DFT results

compound  case  method  remark  CTL (+2/+1) relative to the o-Hf₀.₅Zr₀.₅O₂ VBM [eV]  (+2/+1) transition level below the conduction band minimum of orthorhombic Hf₀.₅Zr₀.₅O₂ [eV]  thermodynamic charge-state transition energy (+2/+1) measured from the valence band top of amorphous SiO₂ [eV]  EC − Et (+2/+1, a-SiO₂) [eV]
O vacancy close to the o-Hf₀.₅Zr₀.₅O₂(100)/a-SiO₂ heterointerface  0.7 Å into orthorhombic Hf₀.₅Zr₀.₅O₂ from interface 1, site bonded to 1 Hf + 1 Zr  DFT-HSE06  one site in one model; a lower state of another sort isn't counted; this method missed its lab check  4.43  1.14  5.00  2.47